Calculated properties

## KVO(PO4) in P212121
DFT-HSE06 results
electronic contribution to the dielectric constant: 2.58
optical index n: 1.61
Δn: 0.112
below-gap reflectance: 0.054
αel: 9.66 Å³ per formula unit

## BaAl(BO3)F2 in P-62c, electrons
r2SCAN with spin–orbit coupling results
maximum power factor per unit relaxation time (PF/τ) at room temperature: 2.8 ×10¹⁰ W/(m K² s)
maximum power factor per unit relaxation time (PF/τ) at 600 K: 7.6 ×10¹⁰ W/(m K² s)
maximum power factor per unit relaxation time (PF/τ) at 900 K: 15 ×10¹⁰ W/(m K² s)

## HgBeS2 in Pna21
DFT-r2SCAN results
maximum TSM electromechanical coupling k²: 1.7 %
max. e31,f (clamped film): 0.39 C m⁻²
maximum energy harvesting figure of merit: 1.3 GPa

## GaHfSbO6 in P42nm
DFT-r2SCAN results
strongest infrared line wavenumber: 410 cm⁻¹
maximum IR mode intensity: 2360 km/mol
IR intensity summed over all modes: 8257 km/mol
maximum polar-mode LO frequency ωLO: 798 cm⁻¹

## t-ZrO2, at 300 K
DFT-r2SCAN results
lattice thermal conductivity κL: 5.6 W m⁻¹ K⁻¹
lattice contribution to thermal conductivity in the isotopically pure limit: 5.6 W m⁻¹ K⁻¹
lattice thermal conductivity at a grain size of 100 nm: 4.8 W m⁻¹ K⁻¹
thermal diffusivity due to phonons: 2.0 mm²/s
CV: 2.78 MJ/(m³ K)
heat-capacity-weighted phonon–phonon linewidth in per cent of frequency: 5.1
observed: thermal conductivity 3 W/(m K) (tetragonal, ceramic, yttria-stabilised (Y-TZP))

## Sr4CaF10 in I4/m, CB electrons
HSE06 with spin–orbit coupling results
maximum power factor per unit relaxation time (PF/τ) at room temperature: 3.1 ×10¹⁰ W/(m K² s)
maximum power factor per unit relaxation time (PF/τ) at 600 K: 8.5 ×10¹⁰ W/(m K² s)
maximum power factor per unit relaxation time (PF/τ) at 900 K: 15 ×10¹⁰ W/(m K² s)

## Zr2N2S in P63/mmc
r2SCAN with spin–orbit coupling results
remark: The undoped crystal's own electrons and holes change the coefficient by 10 μV/K or more up to 10¹⁸ per cm³ at 900 K, and the second set's often at heavier doping and lower temperature too. Those values hang on the gap, and on giving electrons and holes the same relaxation time. r2SCAN usually makes a gap too narrow. HSE06 gives these bands a gap of 1.43 eV
equilibrium electron-hole pair density of the undoped crystal at 600 K: 6e+15 per cm³
equilibrium electron-hole pair density of the undoped crystal at 900 K: 2.1e+17 per cm³

## BaY2Te4 in Cmcm, at 600 K
r2SCAN+rVV10 results
lattice thermal conductivity along the a axis within a single 100 nm grain: 0.81 W m⁻¹ K⁻¹
b-axis κph within one 100 nm crystallite: 0.51 W m⁻¹ K⁻¹
lattice thermal conductivity along the c axis within a single 100 nm grain: 0.46 W m⁻¹ K⁻¹

## NbWO5 in C2/c
DFT-HSE06 results
electronic contribution to the dielectric constant: 6.03
optical index n: 2.46
Δn: 0.366
below-gap reflectance: 0.177
αel: 12.8 Å³ per formula unit

## Fe2O2(TeO3) in P21/c
r2SCAN+U results
one-dimensional rms displacement of Fe atoms at 298 K: 0.069 Å
one-dimensional rms displacement of Te atoms at 298 K: 0.071 Å
one-dimensional rms displacement of O atoms at 298 K: 0.083 Å

## CuGa5S8 in P-42m, CB electrons
HSE06 with spin–orbit coupling results
maximum power factor per unit relaxation time (PF/τ) at room temperature: 4.5 ×10¹⁰ W/(m K² s)
maximum power factor per unit relaxation time (PF/τ) at 600 K: 15 ×10¹⁰ W/(m K² s)
maximum power factor per unit relaxation time (PF/τ) at 900 K: 31 ×10¹⁰ W/(m K² s)

## SrAgAs in P63/mmc
HSE06 with spin–orbit coupling results
intrinsic thermopower at room temperature: -274 uV/K
intrinsic thermopower at 600 K: -159 uV/K
intrinsic thermopower at 900 K: -88 uV/K